First-principles data

Crystal	Symmetry	Case	Method	Remark	Work function [eV]
monoclinic Ag₂Al	C2/c	(001) face, slab thickness = 9.2 Å	PBEsol	-	4.64
tetragonal SrPdAl₃	I4mm	(100) face, slab thickness = 8.7 Å	r2SCAN+rVV10	-	3.82
orthorhombic SmCoGe	Pnma	(100) face, slab thickness = 10.9 Å	PBEsol	-	4.35
orthorhombic Cu₅P₂	Ibam	(110) face, slab thickness = 10.2 Å	r2SCAN+D3(BJ)-ATM	-	4.91
Ba3LaO4	I4/mmm	(100) surface, 8.0 Å film	r2SCAN	-	2.55
CaZnAsCl	-	Se substituting for Cl in a sheet, 1 in 8	LDA	doubtful	5.51
orthorhombic TaRhP	Pnma	(001) face, slab thickness = 3.6 Å	PBEsol	-	4.05
monoclinic Pd₅Au	C2/m	(010) face, slab thickness = 16.6 Å	HSE06	-	4.75
monoclinic Mn₂Fe₃Ni₂	C2/m	(100) face, slab thickness = 9.9 Å	SCAN+rVV10	not the ground state; doubtful	4.55
YMnAu4	-	(110) film, about 8 Å thick, with Pd for the outermost Au	HSE06	-	3.78
PtBi2Se	R-3m	(11-20) surface, 7.9 Å film	r2SCAN	-	4.33
rhombohedral Co₃Pd₂Ni₃	R3m	(11-20) face, slab thickness = 3.8 Å	r2SCAN+rVV10	-	4.53
Mg2Sc2Ag3	R-3m	(10-11) surface, 8.1 Å film	BLYP	-	2.64
monoclinic W₂ReS₃Se₃	Cm	2D slab, 2 monolayers	MS-B86bl	doubtful	3.53
cubic Nb₄GeSe₈	F-43m	(001) face, slab thickness = 5.2 Å	HSE06	doubtful: the run may have ended in a false, metastable or unconverged electronic or spin state	5.08
V4MoPt5	P4/mmm	(101) surface, 10.6 Å film	PBEsol	-	4.63
CuGeO3	-	Cr substituting for Cu in a sheet, 1 in 6	optPBE-vdW	doubtful	5.95
monoclinic CrPd₃Au	C2/c	(110) face, slab thickness = 8.6 Å	r2SCAN+rVV10	not the ground state	4.90
hexagonal Ti₃Ni₃Ge₂Si	P-62m	(10-10) face, slab thickness = 21.3 Å	HSE06	-	3.67
orthorhombic V₃Mo	Cmcm	(110) face, slab thickness = 9.8 Å	r2SCAN+D3(BJ)-ATM	-	4.02
MnPd3Ga2	P4/mmm	(110) surface, 4.4 Å film	PBEsol	-	4.66
tetragonal W₄Mo₅	I4/mmm	(110) face, slab thickness = 20.0 Å	r2SCAN+SOC	-	4.66
rhombohedral ZnSnSbBi	R3m	(11-20) face, slab thickness = 6.8 Å	LDA	-	4.86
tetragonal CaCu₂Zn₂	I4/mmm	(100) face, slab thickness = 4.1 Å	BLYP	-	2.56